{"formula": "rhombohedral SrMgS2O8", "sg": "#148", "xc": "r2SCAN-L", "volume [Å³ per atom]": 11.7}
{"formula": "TaNi6Ga", "sg": "P4/mmm", "xc": "HISS", "volume [Å³ per atom]": 11.3}
{"formula": "hexagonal TlCoCl3", "sg": "#194", "case": "under biaxial strain of -0.8% in the (10-10) plane", "xc": "PBEsol", "lowest optical phonon at the zone centre (negative if imaginary) [cm⁻¹]": -140.4}
{"formula": "rocksalt MgSe", "case": "uniaxially strained by -4.5% along [111], zero transverse strain", "xc": "HSE06", "calculated band gap [eV]": 2.40, "expt.": "unstrained MgSe (zinc blende, F-43m): band gap = 4.05 eV (300 K)"}